According to ωB97X-D3(BJ), the gas-phase abstraction Al(CH3CH(CH3)O)(CH3)2 + OH → Al(CH3CH(CH3)O)(CH2)(CH3) + H2O has a ΔS‡(298 K, 1 bar) relative to separated reactants on the doublet surface of -164.1 J/(mol K) and a ZPE correction to the doublet barrier height measured from the isolated reactants of -0.4 kJ/mol.
According to ωB97X-D3(BJ), gaseous SiH2(iPr) (name: dihydrido(isopropyl)silicon) has a ZPE of 2.978 eV.
According to optB86b-vdW, a Janus H-MoSTe monolayer (Te-Mo-S, S facing up) on a single WSe₂ layer in AbA CaC registry (sites labeled bottom to top, uppercase for anions and lowercase for cations, strained to the same lattice parameter) (remark: not checked against measurements; sensitive to the choice of valence shells) has an energy relative to AbA BcB stacking of -6.30 meV per unit cell and an interlayer gap Δz between the interfacial atomic planes of 3.378 angstrom.
At the rev-vdW-DF2 level, an ordered monolayer of the phosphonic acid C10H6F17O3P (R-PO(OH)2 → RPO3H* + ½ H2, R = 1H,1H,2H,2H-perfluorodecyl) on clean gold (111) surface (surface density 3.43 molecules per nm², 1 in each cell) (remark: not checked against measurements; without the herringbone reconstruction) shows a grafting energy per molecule from the vapour onto the ungrafted surface (favourable when negative) of -1.04 eV, a grafting energy per unit area from the vapour onto the ungrafted surface (negative = favourable) of -3.6 eV/nm² and a bare-substrate work function of 5.46 eV.
At the r2SCAN level, crystalline InGaZnO₄ (R3m) containing 7.7×10²⁰ cm⁻³ of substitutional Zr on 6.25% of the Ga positions (Ga and Zn on separate crystal planes, periodically arranged neutral dopants, cell fixed to the undoped r2SCAN one, spin-orbit interaction omitted) (remark: not checked against measurements) shows an rms electron–impurity matrix element times supercell volume at momentum transfer 0.60 Å⁻¹, 1.09 eV from the band edge of 38 eV Å³.
At the scalar-relativistic r2SCAN level, an isolated Na⁰–Se⁰ atom pair (energetically most favorable electronic state identified) shows an E_HOMO at R = 1.8 Å of -4.90 eV, an E_HOMO at R = 2 Å of -4.66 eV and an E_HOMO at R = 2.2 Å of -4.50 eV.
At the HSE06 on r2SCAN geometries level, a Zn atom (bonded to 4 O at 1.90 to 2.21 Å) in amorphous InGaZnO4 of low density (4.75 g/cm³) (defect-free, quenched sample 2) (remark: such values missed their lab check; a learned potential made the glass) shows a nuclear quadrupole coupling constant C_Q of ⁶⁷Zn of 37.7 MHz.
According to ωB97M-V//ωB97X-D3(BJ), gaseous FeH2(CO)2 (name: dicarbonyldihydridoiron) has a weight of Fe-centered 3d orbitals in the vertical-ionization hole orbital of 84 %, a weight of O-centered 2p orbitals in the vertical-ionization hole orbital of 8 %, a weight of C-centered 2p orbitals in the vertical-ionization hole orbital of 7 % and a root-mean-square radius of the orbital emptied on vertical ionisation of 1.2 angstrom.
According to rev-vdW-DF2, substitutional point defect Ge_N in an unsupported h-BN monolayer (remark: the conduction band edge is a weakly bound state; such values missed their lab check) has a charge-state transition level (+/0) under the CBM of 4.16 eV and a charge-state transition level (0/-) under the CBM of 1.88 eV.
According to r2SCAN+rVV10, Mg-doped polar orthorhombic ZrO₂ (Pca2₁) with Mg on 3.12% of cation sites and charge-compensating vacancies on 1.56% of O sites ((001)-oriented film at +2% epitaxial strain, biaxial, one Zr₃₁MgO₆₃ special quasirandom structure, uniform switching through the t-phase) (remark: not checked against measurements; the band's highest image may be no saddle; the tetragonal structure is no minimum here, so the path may pass by others) has an activation barrier for ferroelectric switching of 31.0 meV per formula unit.
At the rev-vdW-DF2//r2SCAN+rVV10 level, SiCl₄ on GaN(101̄0) with every top Ga capped by one NH₂ and every top N capped by one H (coverage 1.01 per nm², reacted: split into SiNH2Cl3 (with NH2 from the surface, unbound) and Cl (on Ga), 1 Si-Cl bond opened) (remark: not checked against measurements; other products may be lower) shows an energy change on reactive adsorption of the gas-phase molecule (negative if exothermic) of -1.36 eV.
According to r2SCAN-D4//ωB97X-D3(BJ), the gas-phase ion-pair formation e⁻ + IrCp(py) → Ir(py)⁺ + Cp⁻ + e⁻ (py: pyridine) (remark: not checked against measurements) has a thermodynamic energy threshold E_thr at 0 K of 9.88 eV.